Computed values

Compound; Symmetry; Functional; Result
MgZnIn4Ge2N8; P-4; r2SCANh; calculated band gap Eg 1.62 eV
silicon dicarbide; #131; r²SCAN; "density 2.53 g/cm³; E_hull (compound itself excluded from the hull) 588 meV per atom; energy of cohesion 6.24 eV/atom; total DOS at the Fermi energy 0.11 per eV per atom"
Na₂Co₂GeO₆; #12; HSE; calculated minimum direct band gap 4.78 eV
D03-ordered Fe₃Co; -; r²SCAN; E_form -0.11 eV/atom